Computed values

Calculations on strontium titanium nitride (Sr7TiN6) (Pbcn) with r2SCAN meta-GGA yield a formation energy of -0.98 eV/atom. With r2SCAN meta-GGA, we obtain for the W-Mn-Ru-Al compound WMnRuAl (F-43m) a formation energy of -0.27 eV/atom. With r²SCAN+U+rVV10, we obtain for CoTcO4Cl (P-1) a formation energy of -1.39 eV/atom. Calculations on iron tantalum telluride (FeTaTe2) (P2_1/c) with r²SCAN+rVV10 yield a formation energy of -0.27 eV/atom. Calculations on the Ta-Fe-Ni-Rh compound TaFeNiRh (Pmmm) with r2SCAN meta-GGA yield a formation energy of -0.32 eV/atom. Calculations on HgGdSbO (P4/nmm) with r2SCAN meta-GGA yield a formation energy of -1.63 eV/atom. With r2SCAN meta-GGA, we obtain for yttrium iron germanide (YFeGe3) (I4mm) a formation energy of -0.35 eV/atom. Calculations on chromium vanadium oxide (CrV5O12) (C2) with r²SCAN+U yield a formation energy of -2.37 eV/atom. Calculations on C7H13N3O3 (P-1) with r²SCAN+rVV10 yield a formation energy of -0.40 eV/atom. With r²SCAN+rVV10, we obtain for Th2IrCl2 (C2/m) a formation energy of -1.75 eV/atom. With r²SCAN+rVV10, we obtain for potassium neptunium plutonium telluride (K3Np2PuTe6) (C2/m) a formation energy of -1.45 eV/atom. Calculations on lanthanum scandium silicide (LaScSi) (I4/mmm) with r2SCAN meta-GGA yield a formation energy of -0.70 eV/atom. With r2SCAN meta-GGA, we obtain for SrZnPuO5 (C2/c) a formation energy of -2.60 eV/atom. Calculations on HfZrO (P3m1) with r2SCAN meta-GGA yield a formation energy of -1.89 eV/atom. Calculations on Ba3BiP (P21/c) with r²SCAN+rVV10 yield a formation energy of -1.19 eV/atom. Calculations on Y5Ge2Bi (I4/mcm) with r2SCAN meta-GGA yield a formation energy of -0.88 eV/atom.